DFT results

Ni5Sn [R32], spins ferromagnetic; DFT (PBEsol); lattice constant a 4.412 Å; lattice constant c 12.55 Å; crystallographic density Dx 9.703 g/cc; average nearest-neighbor distance ⟨dNN⟩ 2.506 Å